Simulation summary

formula; case; method; vibrational zero-point energy [eV]
gaseous FeBr2; name: iron dibromide; ωB97X-D3(BJ); 0.047